First-principles data

zinc-blende BAs, arsenic-site oxygen, defect charge -1, spin moment 2 μB, off-site O configuration by r2SCAN => distance from O to B (the 2 nearest B among the neighbors of O and of its starting site) 1.43 Å, stretching force constant between O and B (the 2 nearest B among the neighbors of O and of its starting site) 16.1 eV/Å², distance from O to B (the 3rd to 4th nearest B among the neighbors of O and of its starting site) 2.82 Å, stretching force constant between O and B (the 3rd to 4th nearest B among the neighbors of O and of its starting site) 0.7 eV/Å²